DFT results

MACE-MPA-0 (machine-learned potential) run on In4SbP3 [P-43m] finished: cell volume per atom = 28.9 Å^3/atom
HSE06 hybrid DFT run on zirconium nitride, thin (10-10)-oriented layer, ~8 Å thick, outermost Zr replaced by Ta finished: calculated electronic band gap = 0.00 eV
WC run on γ-nickel, zinc at a substitutional site (Zn_Ni), 1-in-27 replacement (remark: doubtful) finished: cell spin magnetic moment = 16.04 μB
PET-OMat-S (machine-learned potential) run on ZnHgCdTe3 [Imm2, #44] finished: cell volume per atom = 34.1 Å^3/atom